Calculated properties

Crystal; Space group; Method; Optical anisotropy Δn; Refractive index n
NiHfO₃; R3c; HSE06, on the structure from r2SCAN+U, of the electrons alone, at long wavelengths; 0.021; 2.070
Sr₂WO₅; Pnma; r2SCANh, of the electrons alone, at long wavelengths; 0.066; 1.980
Mg₃Cd₄SnTe₈; R3m; r2SCAN, of the electrons alone, at long wavelengths; 0.157; 2.698
thulium borate; P6̄2c; PBE0, of the electrons alone, at long wavelengths; 0.040; 1.701